When MgZnS2 (Pna21) (+1% biaxial strain in the (001) plane) is calculated with r2SCAN, the static permittivity is 7.5.
When MgZn2S2Se (I-4m2) is calculated with TASK, the computed smallest direct gap is 3.691 eV.
When ε-InSe (ε_[0001] = +1.6%, uniaxial) is calculated with PET-OMAD-S+D3(BJ) (machine-learned potential), the volume is 27.6 Å³/atom.
We ran r2SCAN on In5GaAs3PSb2 (P1) (under biaxial strain of -1.2% in the (010) plane) and found that its lowest optical phonon at the zone centre (negative if imaginary) is 42.47 cm⁻¹.
When ordered Mo0.5W0.5N (P-6m2) (using the ZrWN2 cell parameters) is calculated with vdW-DF3-opt1, the density of states within about 0.2 eV of the Fermi level is 0.795 states/eV per atom and the mean Fermi velocity is 4.097 10⁵ m/s.
We ran r2SCAN on Pb3Ge5 (Amm2) and found that its lowest optical phonon at the zone centre (negative if imaginary) is 24.70 cm⁻¹.
We ran SevenNet-0 (machine-learned potential) on BaIrRhO6 (P312) (ε_[0001] = -0.5%, uniaxial) and found that its lowest optical phonon at the zone centre (negative if imaginary) is 82.40 cm⁻¹.
We ran r2SCAN on L21 YCu2In and found that its density of states within about 0.2 eV of the Fermi level is 0.330 states/eV per atom and its mean Fermi velocity is 6.930 10⁵ m/s.
We ran PET-OMat-S+D3(BJ) (machine-learned potential) on ordered Cd0.125Zn0.875S0.625Se0.375 (P3m1) and found that its volume is 21.3 Å³/atom.
When ordered Rb2S0.5Se0.5 (P4/mmm) is calculated with WC, the computed smallest direct gap is 1.899 eV.
We ran HSE06 on ZrSnSe3Te (P3m1) and found that its computed band gap is 0.00 eV.
We ran BEEF-vdW on WGe2 (I4/mmm) (ε_[100] = +1.5%, uniaxial) (remark: without LO-TO splitting) and found that its top optical phonon is 260 cm-1.